gaseous CF3NO, name: trifluoronitrosomethane / binary-encounter-Bethe (BEB) theory on Hartree-Fock orbitals with an ωB97M-V threshold (remark: not checked against measurements) / total electron-impact ionization cross section Q_ion(100 eV) 6.63 Å² / total electron-impact ionization cross section Q_ion(200 eV) 6.22 Å² / total electron-impact ionization cross section Q_ion(500 eV) 4.17 Å² / total electron-impact ionization cross section Q_ion(1000 eV) 2.67 Å²
gaseous MeSO3H, name: methanesulfonic acid / binary-encounter-Bethe (BEB) theory on Hartree-Fock orbitals with an ωB97M-V threshold (remark: not checked against measurements) / total electron-impact ionization cross section Q_ion(100 eV) 9.02 Å² / total electron-impact ionization cross section Q_ion(200 eV) 7.77 Å² / total electron-impact ionization cross section Q_ion(500 eV) 4.85 Å² / total electron-impact ionization cross section Q_ion(1000 eV) 3.01 Å²
gaseous Se(CF3), name: (trifluoromethyl)selenium / binary-encounter-Bethe (BEB) theory on Hartree-Fock orbitals with an ωB97M-V threshold (remark: not checked against measurements) / total electron-impact ionization cross section Q_ion(100 eV) 7.48 Å² / total electron-impact ionization cross section Q_ion(200 eV) 6.49 Å² / total electron-impact ionization cross section Q_ion(500 eV) 4.13 Å² / total electron-impact ionization cross section Q_ion(1000 eV) 2.59 Å²
gaseous YCl3(SMe2), name: trichloro(dimethyl sulfide)yttrium / binary-encounter-Bethe (BEB) theory on Hartree-Fock orbitals with an ωB97M-V threshold (remark: not checked against measurements; Hartree-Fock's electronic state may differ from DFT's) / total electron-impact ionization cross section Q_ion(100 eV) 20.9 Å² / total electron-impact ionization cross section Q_ion(200 eV) 16.3 Å² / total electron-impact ionization cross section Q_ion(500 eV) 9.40 Å² / total electron-impact ionization cross section Q_ion(1000 eV) 5.65 Å²
gaseous SiOClBr, name: bromochlorooxosilicon / binary-encounter-Bethe (BEB) theory on Hartree-Fock orbitals with an ωB97M-V threshold (remark: not checked against measurements) / total electron-impact ionization cross section Q_ion(100 eV) 9.86 Å² / total electron-impact ionization cross section Q_ion(200 eV) 7.82 Å² / total electron-impact ionization cross section Q_ion(500 eV) 4.57 Å² / total electron-impact ionization cross section Q_ion(1000 eV) 2.76 Å²
gaseous CCl2Br2, name: dibromodichloromethane / binary-encounter-Bethe (BEB) theory on Hartree-Fock orbitals with an ωB97M-V threshold (remark: not checked against measurements) / total electron-impact ionization cross section Q_ion(100 eV) 14.4 Å² / total electron-impact ionization cross section Q_ion(200 eV) 11.1 Å² / total electron-impact ionization cross section Q_ion(500 eV) 6.32 Å² / total electron-impact ionization cross section Q_ion(1000 eV) 3.78 Å²
gaseous SiFBr2I, name: dibromofluoroiodosilane / binary-encounter-Bethe (BEB) theory on Hartree-Fock orbitals with an ωB97M-V threshold (remark: not checked against measurements) / total electron-impact ionization cross section Q_ion(100 eV) 14.4 Å² / total electron-impact ionization cross section Q_ion(200 eV) 11.0 Å² / total electron-impact ionization cross section Q_ion(500 eV) 6.30 Å² / total electron-impact ionization cross section Q_ion(1000 eV) 3.78 Å²
gaseous WO2F, name: fluorodioxotungsten / binary-encounter-Bethe (BEB) theory on Hartree-Fock orbitals with an ωB97M-V threshold (remark: not checked against measurements; Hartree-Fock's electronic state may differ from DFT's) / total electron-impact ionization cross section Q_ion(100 eV) 7.17 Å² / total electron-impact ionization cross section Q_ion(200 eV) 6.36 Å² / total electron-impact ionization cross section Q_ion(500 eV) 4.08 Å² / total electron-impact ionization cross section Q_ion(1000 eV) 2.57 Å²
gaseous GeO, name: germanium monoxide / binary-encounter-Bethe (BEB) theory on Hartree-Fock orbitals with an ωB97M-V threshold (remark: not checked against measurements) / total electron-impact ionization cross section Q_ion(100 eV) 4.60 Å² / total electron-impact ionization cross section Q_ion(200 eV) 3.66 Å² / total electron-impact ionization cross section Q_ion(500 eV) 2.16 Å² / total electron-impact ionization cross section Q_ion(1000 eV) 1.31 Å²
gaseous SnCl3(OiPr), name: trichloro(isopropoxo)tin / binary-encounter-Bethe (BEB) theory on Hartree-Fock orbitals with an ωB97M-V threshold (remark: not checked against measurements) / total electron-impact ionization cross section Q_ion(100 eV) 20.1 Å² / total electron-impact ionization cross section Q_ion(200 eV) 16.0 Å² / total electron-impact ionization cross section Q_ion(500 eV) 9.33 Å² / total electron-impact ionization cross section Q_ion(1000 eV) 5.64 Å²
gaseous GaO(OH), name: hydroxooxogallium / binary-encounter-Bethe (BEB) theory on Hartree-Fock orbitals with an ωB97M-V threshold (remark: not checked against measurements) / total electron-impact ionization cross section Q_ion(100 eV) 6.38 Å² / total electron-impact ionization cross section Q_ion(200 eV) 5.53 Å² / total electron-impact ionization cross section Q_ion(500 eV) 3.61 Å² / total electron-impact ionization cross section Q_ion(1000 eV) 2.32 Å²
gaseous CF2ClBr, name: bromochlorodifluoromethane / binary-encounter-Bethe (BEB) theory on Hartree-Fock orbitals with an ωB97M-V threshold (remark: not checked against measurements) / total electron-impact ionization cross section Q_ion(100 eV) 9.45 Å² / total electron-impact ionization cross section Q_ion(200 eV) 7.85 Å² / total electron-impact ionization cross section Q_ion(500 eV) 4.80 Å² / total electron-impact ionization cross section Q_ion(1000 eV) 2.96 Å²
gaseous BuPO3H2, name: butylphosphonic acid / binary-encounter-Bethe (BEB) theory on Hartree-Fock orbitals with an ωB97M-V threshold (remark: not checked against measurements) / total electron-impact ionization cross section Q_ion(100 eV) 17.0 Å² / total electron-impact ionization cross section Q_ion(200 eV) 14.1 Å² / total electron-impact ionization cross section Q_ion(500 eV) 8.50 Å² / total electron-impact ionization cross section Q_ion(1000 eV) 5.22 Å²
gaseous CrCl4, name: chromium tetrachloride / binary-encounter-Bethe (BEB) theory on Hartree-Fock orbitals with an ωB97M-V threshold (remark: not checked against measurements; its ionization threshold is unsure; Hartree-Fock's electronic state may differ from DFT's) / total electron-impact ionization cross section Q_ion(100 eV) 14.7 Å² / total electron-impact ionization cross section Q_ion(200 eV) 11.6 Å² / total electron-impact ionization cross section Q_ion(500 eV) 6.81 Å² / total electron-impact ionization cross section Q_ion(1000 eV) 4.13 Å²
gaseous TiCl4(CO), name: carbonyltetrachlorotitanium / binary-encounter-Bethe (BEB) theory on Hartree-Fock orbitals with an ωB97M-V threshold (remark: not checked against measurements; Hartree-Fock's electronic state may differ from DFT's) / total electron-impact ionization cross section Q_ion(100 eV) 16.7 Å² / total electron-impact ionization cross section Q_ion(200 eV) 13.4 Å² / total electron-impact ionization cross section Q_ion(500 eV) 7.90 Å² / total electron-impact ionization cross section Q_ion(1000 eV) 4.80 Å²
gaseous C2F5, name: pentafluoroethyl radical / binary-encounter-Bethe (BEB) theory on Hartree-Fock orbitals with an ωB97M-V threshold (remark: not checked against measurements) / total electron-impact ionization cross section Q_ion(100 eV) 7.19 Å² / total electron-impact ionization cross section Q_ion(200 eV) 6.90 Å² / total electron-impact ionization cross section Q_ion(500 eV) 4.71 Å² / total electron-impact ionization cross section Q_ion(1000 eV) 3.04 Å²
gaseous triazole, name: 1,2,4-triazole / binary-encounter-Bethe (BEB) theory on Hartree-Fock orbitals with an ωB97M-V threshold (remark: not checked against measurements) / total electron-impact ionization cross section Q_ion(100 eV) 8.73 Å² / total electron-impact ionization cross section Q_ion(200 eV) 7.23 Å² / total electron-impact ionization cross section Q_ion(500 eV) 4.38 Å² / total electron-impact ionization cross section Q_ion(1000 eV) 2.69 Å²
gaseous BMe3, name: trimethylborane / binary-encounter-Bethe (BEB) theory on Hartree-Fock orbitals with an ωB97M-V threshold (remark: not checked against measurements) / total electron-impact ionization cross section Q_ion(100 eV) 10.7 Å² / total electron-impact ionization cross section Q_ion(200 eV) 8.38 Å² / total electron-impact ionization cross section Q_ion(500 eV) 4.85 Å² / total electron-impact ionization cross section Q_ion(1000 eV) 2.92 Å²
gaseous AsFCl2, name: dichlorofluoroarsine / binary-encounter-Bethe (BEB) theory on Hartree-Fock orbitals with an ωB97M-V threshold (remark: not checked against measurements) / total electron-impact ionization cross section Q_ion(100 eV) 9.57 Å² / total electron-impact ionization cross section Q_ion(200 eV) 7.66 Å² / total electron-impact ionization cross section Q_ion(500 eV) 4.53 Å² / total electron-impact ionization cross section Q_ion(1000 eV) 2.75 Å²
gaseous Si(CH2SiMe3)F3, name: trifluoro(trimethylsilylmethyl)silane / binary-encounter-Bethe (BEB) theory on Hartree-Fock orbitals with an ωB97M-V threshold (remark: not checked against measurements) / total electron-impact ionization cross section Q_ion(100 eV) 18.3 Å² / total electron-impact ionization cross section Q_ion(200 eV) 15.1 Å² / total electron-impact ionization cross section Q_ion(500 eV) 9.13 Å² / total electron-impact ionization cross section Q_ion(1000 eV) 5.61 Å²
gaseous SnMe3(O2CH), name: (formato)trimethyltin / binary-encounter-Bethe (BEB) theory on Hartree-Fock orbitals with an ωB97M-V threshold (remark: not checked against measurements) / total electron-impact ionization cross section Q_ion(100 eV) 16.3 Å² / total electron-impact ionization cross section Q_ion(200 eV) 13.1 Å² / total electron-impact ionization cross section Q_ion(500 eV) 7.75 Å² / total electron-impact ionization cross section Q_ion(1000 eV) 4.72 Å²
gaseous RuCl2, name: ruthenium dichloride / binary-encounter-Bethe (BEB) theory on Hartree-Fock orbitals with an ωB97M-V threshold (remark: not checked against measurements; Hartree-Fock's electronic state may differ from DFT's) / total electron-impact ionization cross section Q_ion(100 eV) 10.5 Å² / total electron-impact ionization cross section Q_ion(200 eV) 8.32 Å² / total electron-impact ionization cross section Q_ion(500 eV) 4.90 Å² / total electron-impact ionization cross section Q_ion(1000 eV) 2.98 Å²
gaseous FeO(OH)2, name: dihydroxooxoiron / binary-encounter-Bethe (BEB) theory on Hartree-Fock orbitals with an ωB97M-V threshold (remark: not checked against measurements; its ionization threshold is unsure; Hartree-Fock's electronic state may differ from DFT's) / total electron-impact ionization cross section Q_ion(100 eV) 7.44 Å² / total electron-impact ionization cross section Q_ion(200 eV) 6.69 Å² / total electron-impact ionization cross section Q_ion(500 eV) 4.39 Å² / total electron-impact ionization cross section Q_ion(1000 eV) 2.80 Å²
gaseous SiF2I2, name: difluorodiiodosilane / binary-encounter-Bethe (BEB) theory on Hartree-Fock orbitals with an ωB97M-V threshold (remark: not checked against measurements) / total electron-impact ionization cross section Q_ion(100 eV) 12.6 Å² / total electron-impact ionization cross section Q_ion(200 eV) 9.84 Å² / total electron-impact ionization cross section Q_ion(500 eV) 5.75 Å² / total electron-impact ionization cross section Q_ion(1000 eV) 3.48 Å²
gaseous OsO3, name: osmium trioxide / binary-encounter-Bethe (BEB) theory on Hartree-Fock orbitals with an ωB97M-V threshold (remark: not checked against measurements; Hartree-Fock's electronic state may differ from DFT's) / total electron-impact ionization cross section Q_ion(100 eV) 7.46 Å² / total electron-impact ionization cross section Q_ion(200 eV) 6.57 Å² / total electron-impact ionization cross section Q_ion(500 eV) 4.20 Å² / total electron-impact ionization cross section Q_ion(1000 eV) 2.64 Å²
gaseous HfCl2Br2, name: dibromodichlorohafnium / binary-encounter-Bethe (BEB) theory on Hartree-Fock orbitals with an ωB97M-V threshold (remark: not checked against measurements; Hartree-Fock's electronic state may differ from DFT's) / total electron-impact ionization cross section Q_ion(100 eV) 15.9 Å² / total electron-impact ionization cross section Q_ion(200 eV) 12.2 Å² / total electron-impact ionization cross section Q_ion(500 eV) 7.00 Å² / total electron-impact ionization cross section Q_ion(1000 eV) 4.20 Å²
gaseous MoMeF5, name: pentafluoro(methyl)molybdenum / binary-encounter-Bethe (BEB) theory on Hartree-Fock orbitals with an ωB97M-V threshold (remark: not checked against measurements; Hartree-Fock's electronic state may differ from DFT's) / total electron-impact ionization cross section Q_ion(100 eV) 10.4 Å² / total electron-impact ionization cross section Q_ion(200 eV) 9.61 Å² / total electron-impact ionization cross section Q_ion(500 eV) 6.39 Å² / total electron-impact ionization cross section Q_ion(1000 eV) 4.08 Å²
gaseous ScCl3(CO), name: carbonyltrichloroscandium / binary-encounter-Bethe (BEB) theory on Hartree-Fock orbitals with an ωB97M-V threshold (remark: not checked against measurements; Hartree-Fock's electronic state may differ from DFT's) / total electron-impact ionization cross section Q_ion(100 eV) 14.1 Å² / total electron-impact ionization cross section Q_ion(200 eV) 11.2 Å² / total electron-impact ionization cross section Q_ion(500 eV) 6.61 Å² / total electron-impact ionization cross section Q_ion(1000 eV) 4.02 Å²
gaseous AsClBr2, name: dibromochloroarsine / binary-encounter-Bethe (BEB) theory on Hartree-Fock orbitals with an ωB97M-V threshold (remark: not checked against measurements) / total electron-impact ionization cross section Q_ion(100 eV) 13.2 Å² / total electron-impact ionization cross section Q_ion(200 eV) 9.94 Å² / total electron-impact ionization cross section Q_ion(500 eV) 5.58 Å² / total electron-impact ionization cross section Q_ion(1000 eV) 3.31 Å²
gaseous ZrCl4(NHMe2), name: tetrachloro(dimethylamine)zirconium / binary-encounter-Bethe (BEB) theory on Hartree-Fock orbitals with an ωB97M-V threshold (remark: not checked against measurements; Hartree-Fock's electronic state may differ from DFT's) / total electron-impact ionization cross section Q_ion(100 eV) 22.5 Å² / total electron-impact ionization cross section Q_ion(200 eV) 17.8 Å² / total electron-impact ionization cross section Q_ion(500 eV) 10.4 Å² / total electron-impact ionization cross section Q_ion(1000 eV) 6.26 Å²
gaseous AlH2(OH), name: dihydrido(hydroxo)aluminium / binary-encounter-Bethe (BEB) theory on Hartree-Fock orbitals with an ωB97M-V threshold (remark: not checked against measurements) / total electron-impact ionization cross section Q_ion(100 eV) 5.19 Å² / total electron-impact ionization cross section Q_ion(200 eV) 4.09 Å² / total electron-impact ionization cross section Q_ion(500 eV) 2.39 Å² / total electron-impact ionization cross section Q_ion(1000 eV) 1.45 Å²
gaseous ZrF4(AsH3), name: (arsine)tetrafluorozirconium / binary-encounter-Bethe (BEB) theory on Hartree-Fock orbitals with an ωB97M-V threshold (remark: not checked against measurements; Hartree-Fock's electronic state may differ from DFT's) / total electron-impact ionization cross section Q_ion(100 eV) 11.0 Å² / total electron-impact ionization cross section Q_ion(200 eV) 9.68 Å² / total electron-impact ionization cross section Q_ion(500 eV) 6.19 Å² / total electron-impact ionization cross section Q_ion(1000 eV) 3.89 Å²